Simulation summary

At the r²SCAN level, monoclinic GaInPAs (space group Pm, no. 6) shows a cell volume per atom of 24 Å³ per atom.

According to HSEsol+SOC, cubic PbLa (space group Pm-3m, no. 221) (remark: doubtful: the cell is unstable against strain in DFT) has a C11 of 10.26 GPa, a C12 of 78.43 GPa and a C44 of -6.58 GPa.

According to r²SCAN, trigonal Zn3SrBa3H14 (space group P31m, no. 157) has a cell volume per atom of 14 Å³ per atom.

According to TASK, trigonal AgRbSiCl6 (space group P312, no. 149) has a computed E_g^dir of 4.317 eV.